Within PET-OMAD-S+D3(BJ) (machine-learned potential), AlInSb2 in P-4m2 is found to have an energy of mixing from AlSb and InSb in the F-43m structure of 6.562 meV/atom. Within HSEsol, ordered Al₀.₇₅In₀.₂₅Sb in P-43m (remark: doubtful: it includes the strain energy of another functional's geometry) is found to have an energy of mixing from AlSb and InSb in the F-43m structure of 4.065 meV/atom.